Calculated properties

CHGNet 0.3.0 (machine-learned potential) gives rhombohedral ordered Hg0.5Zn0.5S0.5Se0.5 [R3m, #160] ((0001)-plane biaxial strain: +2%) a cell volume per atom of 25.3 Å³/atom.